At the EAM (force field) level, the (001) surface of CoPtNi [P2/m] (12.8 Å film) shows a surface energy γ of 2.56 J/m2.
At the GGA-PBEsol level, scheelite-type lead tungsten oxide(001) (film thickness 9.2 Å) (remark: doubtful: it includes the strain energy of another functional's geometry) shows a surface energy γ of 0.39 J/m2.
According to PBE+D3(BJ), a two-dimensional (2D) nanosheet of ordered GaTe₀.₅Se₀.₅ [R3m] (2-layer-thick film) has an energy of cleavage of 0.32 J/m2.
According to GGA-PBE, CoAl [R-3m] has a unit cell dimension a of 2.714 Å, a c lattice constant of 11.63 Å, a density ρ of 5.771 g/cc, an average nearest-neighbor distance of 2.492 Å and a smallest interatomic separation of 2.492 Å. Experiment gives CoAl (B2, Pm-3m) a density of 6.14 g/cm³ (from lattice parameters).
According to GGA-PBEsol, Nb2AsP [Imm2] has a formation energy per atom of -0.93 eV per atom.
At the PBE+D3(BJ) level, a two-dimensional (2D) nanosheet of ZnAl₂P₂I₂ [Fmm2] (2-layer-thick film) shows an average nearest-neighbor distance of 2.412 Å, a geometric thickness (center to center of the outermost atoms) of 9.400 Å and an average spacing between neighboring layers of 6.028 Å.
At the r2SCAN+D3(BJ) level, indium gallium zinc oxide(112̄0) [R3m] (film thickness 8.2 Å) shows a surface energy γ of 1.43 J/m2.
At the GGA-PBEsol level, a (110) film of CoNiAl2 (about 8 Å thick) shows a DOS near EF (about ±0.2 eV) of 0.628 states/eV per atom.
At the r²SCAN level, neutral H in an interstitial position in ordered In₀.₅Ga₀.₅AlO₃ [Cm] (30-atom supercell) shows a theoretical maximum bandgap in the neighbourhood of the Fermi energy of 2.998 eV and a theoretical HOMO-LUMO gap of 0.000 eV.
At the GGA-PBE level, InGa₂P₃(010) [Imm2] (film thickness 17.7 Å) shows an IP of 5.28 eV.
According to vdW-DF-C09, MnP-type nickel monosilicide(100) [Pnma] (film thickness 13.0 Å) has a DOS near EF (about ±0.2 eV) of 0.443 states/eV per atom.
According to GGA-PBEsol, RhCu₂ [I4/mmm] has a formation energy per atom of 0.09 eV per atom.
At the r²SCAN level, neutral H in an interstitial position in W₂MoSi₆ [C222] (36-atom supercell) shows a greatest distance moved by any host atom of 0.151 Å.
At the revPBE level, ordered NiGe₀.₅Si₀.₅(100) [P2₁] (film thickness 4.7 Å) shows an E_vac − EF of 4.32 eV.
According to LAK, AgAu4CuSn6 [R3] (remark: doubtful: it includes the strain energy of another functional's geometry) has a formation energy per atom of 0.09 eV per atom.
According to MACE-MPA-0 (machine-learned potential), neutral interstitial O in corundum-type gallium sesquioxide (40-atom simulation cell, Ga-rich chemical potentials) has a formation energy of 6.22 eV.